Calculated properties

Task: estimate the transition-state theory on r²SCAN+rVV10 result for the reaction MoCp2H2 → MoH(C5H5)2* + H* (MoCp2H2 = bis(cyclopentadienyl)dihydridomolybdenum) at a full inhibitor layer of butanethiol (bound by BuSH → C4H9S* + ½ H2; 5.9 per nm²), less one molecule per cell, on bare Mo(110) (1.54 nm² cell, gas at 10 Pa) (remark: not checked against measurements; from a constrained structure, not a true saddle; the inhibitors move aside, over an unknown barrier; the top may be a constrained point on the way into the layer; with estimated vibrations).
Answer: log10 of the prefactor of the reaction from the adsorbed state in s⁻¹ at 250 °C 12.1 and log10 of the forward rate constant from the adsorbed state (s⁻¹) at 250 °C 0.6